Compound; Symmetry; Method; E_form [eV/atom]
SrNiPt3B; P6/mmm; r2SCAN; -0.6
cubic RbSbF6; No. 225; r2SCAN; -2.8